{"compound": "YTi3N5", "space_group": "C2/m", "method": "DFT (r2SCAN)", "net magnetic moment μ [μ_B/atom]": 0.0}
{"compound": "LiZn3Sc2S6", "space_group": "R3m", "method": "r2SCAN+rVV10", "net magnetic moment μ [μ_B/atom]": 0.0}
{"compound": "Cu2TaO4", "space_group": "Cc", "method": "DFT (r2SCAN)", "net magnetic moment μ [μ_B/atom]": 0.0}
{"compound": "BaAuInO4", "space_group": "C2/m", "method": "DFT (r2SCAN)", "net magnetic moment μ [μ_B/atom]": 0.0}
{"compound": "Cu3Si3B2", "space_group": "R-3", "method": "DFT (r2SCAN)", "net magnetic moment μ [μ_B/atom]": 0.0}
{"compound": "ZrAg3Si", "space_group": "C2/m", "method": "DFT (r2SCAN)", "net magnetic moment μ [μ_B/atom]": 0.0}
{"compound": "Si3PCl", "space_group": "P21/m", "method": "r2SCAN+rVV10", "net magnetic moment μ [μ_B/atom]": 0.0}
{"compound": "Ni2HfO5", "space_group": "Pbam", "method": "hybrid DFT (HSE06)", "net magnetic moment μ [μ_B/atom]": 0.0}
{"compound": "VZn2", "space_group": "P6/mmm", "method": "r2SCAN+D4", "net magnetic moment μ [μ_B/atom]": 0.0}
{"compound": "Ge2Se5", "space_group": "P41212", "method": "r2SCAN+rVV10", "net magnetic moment μ [μ_B/atom]": 0.0}
{"compound": "CuFe(CO3)2", "space_group": "P-1", "method": "r2SCAN+U+rVV10", "net magnetic moment μ [μ_B/atom]": 0.0}
{"compound": "Cr2Ru2O11", "space_group": "Pmmn", "method": "r2SCAN+U+rVV10", "net magnetic moment μ [μ_B/atom]": 0.0}
{"compound": "La2FeTiAsN3", "space_group": "P4/nmm", "method": "DFT (r2SCAN)", "net magnetic moment μ [μ_B/atom]": 0.0}
{"compound": "BeGeW2Te6", "space_group": "P1", "method": "r2SCAN+rVV10", "net magnetic moment μ [μ_B/atom]": 0.0}
{"compound": "Ti2SiO6", "space_group": "P42/mnm", "method": "r2SCAN+U", "net magnetic moment μ [μ_B/atom]": 0.0}
{"compound": "KCN", "space_group": "P41", "method": "DFT (r2SCAN)", "net magnetic moment μ [μ_B/atom]": 0.0}